First-principles data

With transition-state theory on optB88-vdW//r2SCAN+rVV10, we obtain for the reaction Ru(dmbd)(CO)3 → Ru(dmbd)(CO)2* + CO (Ru(dmbd)(CO)3 = tricarbonyl(2,3-dimethylbutadiene)ruthenium) on H-passivated Si(100)-2×1 with each dimer atom bonded to one H (surface cell area 1.18 nm², p = 10 Pa) (remark: r2SCAN+rVV10 missed its lab check on sticking probabilities; with estimated vibrations) a Arrhenius activation energy of the reaction from the adsorbed state (250 °C) of 1.56 eV, a log10 of the rate constant of the reaction from the adsorbed state in s⁻¹ (250 °C) of -1.1, a log10 of the reverse rate constant in s⁻¹ (250 °C) of 5.5 and a log10 of the reaction probability per collision (250 °C) of -13.0.

Calculations on a vacuum-separated Hf0.5Zr0.5O2 (-111) slab containing 2 cation layers and constructed from the monoclinic structure (space group P21/c) (Hf/Zr/Hf/Zr plane sequence, 4 O replaced per side per 44 Å² cell, with 2 F for every O removed) with one-shot HSE06 on r2SCAN+rVV10 orbitals and geometries (remark: not checked against measurements; it may have no barrier to the lower form; only metastable) yield a surface energy (mean of both faces, relative to the crystal and free HF and H2O at 0 K) of -0.82 J/m2, an energy relative to the bulk monoclinic (P21/c) phase and free HF and H2O at 0 K of -564.5 meV per cation, an energy change from the bare film (per O replaced by 2 F, taking up HF and giving off H2O, negative if favorable) of -1.288 eV and a change in ionisation energy from the bare film (from the bulk band edge, mean of both faces) of 2.93 eV.

With a collision-limit estimate on r2SCAN-D4//PBE0-D3(BJ), we obtain for the gas-phase reaction AgI → Ag + I (remark: not checked against measurements) a log10 of an upper bound on the high-pressure rate constant in s⁻¹ (200 °C) of -11.4, a log10 of an upper bound on the high-pressure rate constant in s⁻¹ (300 °C) of -6.9 and a log10 of an upper bound on the high-pressure rate constant in s⁻¹ (400 °C) of -3.8.

Calculations on the reaction BuPO3H2 → C4H10O3P* + H* (by C-H scission; BuPO3H2 = butylphosphonic acid) on clean copper (111) surface (surface cell area 1.48 nm², p = 10 Pa) with transition-state theory on r2SCAN+rVV10 (remark: this method missed its lab check on sticking probabilities; with estimated vibrations) yield a log10 of the prefactor of the reaction from the adsorbed state in s⁻¹ (250 °C) of 13.1 and a log10 of the rate constant of the reaction from the adsorbed state in s⁻¹ (250 °C) of -0.1.